GGA-PBEsol run on 2H-zinc selenide finished: Voigt–Reuss–Hill shear modulus = 28.11 GPa, Hill-averaged Young's modulus = 73.79 GPa, second-order elastic constant C11 = 105.8 GPa, second-order elastic constant C12 = 50.57 GPa, second-order elastic constant C13 = 38.27 GPa [experiment: ZnSe (F-43m): shear modulus 29.1 GPa, Young's modulus 71 GPa (polycrystal)]
PET-MAD-S 1.6 (machine-learned potential) run on monoclinic As3 Sc6 Se2 Te1 (C2/m) finished: Voigt–Reuss–Hill shear modulus = 49.83 GPa, Hill-averaged Young's modulus = 123.1 GPa, highest zone-center phonon frequency of the computed cell = 269.3 1/cm, energy of mixing ΔE_mix (reference states: Sc2AsSe and Sc2AsTe, both in space group R-3m) = 10.74 meV atom⁻¹, Poisson's ratio ν_H in the Hill approximation = 0.235, polycrystalline longitudinal elastic wave velocity v_l = 5.330 km/s
MACE-MPA-0 (machine-learned potential) run on tetragonal Ta-Mn-Ru compound TaMnRu2 (P4/mmm) finished: Voigt–Reuss–Hill shear modulus = 110.4 GPa, Hill-averaged Young's modulus = 288.3 GPa, second-order elastic constant C11 = 409.1 GPa, second-order elastic constant C12 = 125.3 GPa, second-order elastic constant C13 = 206.7 GPa, second-order elastic constant C33 = 330.8 GPa
SevenNet-0 (machine-learned potential) run on monoclinic Cl1 Cs1 K1 O2 (Cm) finished: Voigt–Reuss–Hill shear modulus = 8.21 GPa, Hill-averaged Young's modulus = 20.37 GPa, Poisson's ratio ν_H in the Hill approximation = 0.240, polycrystalline longitudinal elastic wave velocity v_l = 2.959 km/s, isotropic aggregate V_S = 1.731 km/s, Debye temperature Θ_D from the average sound velocity = 186.0 K
GGA-PBEsol run on BeHg5Se4Te2 (P3m1) finished: Voigt–Reuss–Hill shear modulus = 10.64 GPa, Hill-averaged Young's modulus = 29.76 GPa, second-order elastic constant C11 = 56.28 GPa, second-order elastic constant C12 = 44.88 GPa, second-order elastic constant C13 = 36.74 GPa, second-order elastic constant C33 = 93.94 GPa
PET-OMAD-S (machine-learned potential) run on monoclinic sodium tin zirconium sulfide (Na2SnZrS4) (P2/m) finished: Voigt–Reuss–Hill shear modulus = 29.49 GPa, Hill-averaged Young's modulus = 71.85 GPa, Poisson's ratio ν_H in the Hill approximation = 0.218, polycrystalline longitudinal elastic wave velocity v_l = 4.694 km/s, isotropic aggregate V_S = 2.819 km/s, Debye temperature Θ_D from the average sound velocity = 333.9 K
HSE run on hexagonal Ta-Ni-Co compound TaNiCo (P63/mmc) finished: Voigt–Reuss–Hill shear modulus = 50.42 GPa, Hill-averaged Young's modulus = 141.7 GPa, second-order elastic constant C11 = 349.3 GPa, second-order elastic constant C12 = 252.5 GPa, second-order elastic constant C13 = 156.4 GPa, second-order elastic constant C33 = 408.8 GPa
PET-MAD-S 1.6+D3(BJ) (machine-learned potential) run on monoclinic In3 P2 Sb1 (Cm) finished: Voigt–Reuss–Hill shear modulus = 25.60 GPa, Hill-averaged Young's modulus = 66.86 GPa, highest zone-center phonon frequency of the computed cell = 326.3 1/cm, Poisson's ratio ν_H in the Hill approximation = 0.306, Vickers hardness (empirical model) = 3.865 GPa, polycrystalline longitudinal elastic wave velocity v_l = 4.199 km/s
MACE-MPA-0 (machine-learned potential) run on AgGaCl4 (I-4) finished: Voigt–Reuss–Hill shear modulus = 1.92 GPa, Hill-averaged Young's modulus = 5.15 GPa, second-order elastic constant C11 = 7.80 GPa, second-order elastic constant C12 = 2.69 GPa, second-order elastic constant C13 = 5.58 GPa, second-order elastic constant C33 = 7.68 GPa
SevenNet-l3i5 (machine-learned potential) run on Hf3ScP4 (P3m1) finished: Voigt–Reuss–Hill shear modulus = 59.94 GPa, Hill-averaged Young's modulus = 156.3 GPa, second-order elastic constant C11 = 193.2 GPa, second-order elastic constant C12 = 85.46 GPa, second-order elastic constant C13 = 109.0 GPa, second-order elastic constant C33 = 210.2 GPa
GGA-PBEsol run on monoclinic Al3 As2 Ga1 Ge1 Se1 (Cm) finished: Voigt–Reuss–Hill shear modulus = 35.34 GPa, Hill-averaged Young's modulus = 89.70 GPa, highest zone-center phonon frequency of the computed cell = 374.9 1/cm, energy of mixing ΔE_mix (reference states: Ga4GeAs2Se and Al4GeAs2Se, both in space group I-42m) = 0.900 meV atom⁻¹, Poisson's ratio ν_H in the Hill approximation = 0.269, polycrystalline longitudinal elastic wave velocity v_l = 5.261 km/s
Stillinger-Weber (force field) run on monoclinic Cd2 S1 Se1 Te1 Zn1 (C2) finished: Voigt–Reuss–Hill shear modulus = 29.86 GPa, Hill-averaged Young's modulus = 76.59 GPa, highest zone-center phonon frequency of the computed cell = 405.5 1/cm, energy of mixing ΔE_mix (reference states: Cd2ZnS2Te and Cd2ZnSe2Te, both in space group Imm2) = 1.347 meV atom⁻¹, Poisson's ratio ν_H in the Hill approximation = 0.283, polycrystalline longitudinal elastic wave velocity v_l = 4.253 km/s
PET-OMat-S (machine-learned potential) run on orthorhombic Mo-Rh-Pt compound Mo4Rh3Pt (Cmm2) finished: Voigt–Reuss–Hill shear modulus = 118.6 GPa, Hill-averaged Young's modulus = 308.8 GPa, Poisson's ratio ν_H in the Hill approximation = 0.301, polycrystalline longitudinal elastic wave velocity v_l = 5.806 km/s, isotropic aggregate V_S = 3.096 km/s, Debye temperature Θ_D from the average sound velocity = 418.6 K
GGA-PBEsol run on trigonal ordered InP0.25As0.75 (P3m1) finished: Voigt–Reuss–Hill shear modulus = 26.76 GPa, Hill-averaged Young's modulus = 69.54 GPa, second-order elastic constant C11 = 96.31 GPa, second-order elastic constant C12 = 43.42 GPa, second-order elastic constant C13 = 31.94 GPa, second-order elastic constant C33 = 112.8 GPa
GGA-PBEsol run on monoclinic Ag1 Al1 Hg2 S1 Se3 (Cm) finished: Voigt–Reuss–Hill shear modulus = 16.50 GPa, Hill-averaged Young's modulus = 45.10 GPa, Poisson's ratio ν_H in the Hill approximation = 0.367, polycrystalline longitudinal elastic wave velocity v_l = 3.455 km/s, isotropic aggregate V_S = 1.585 km/s, Debye temperature Θ_D from the average sound velocity = 180.8 K
MACE-MPA-0 (machine-learned potential) run on triclinic W-Ru compound WRu2 (P-1) (remark: doubtful) finished: Voigt–Reuss–Hill shear modulus = 87.99 GPa, Hill-averaged Young's modulus = 242.6 GPa, Poisson's ratio ν_H in the Hill approximation = 0.379, polycrystalline longitudinal elastic wave velocity v_l = 5.583 km/s, isotropic aggregate V_S = 2.467 km/s, Debye temperature Θ_D from the average sound velocity = 337.8 K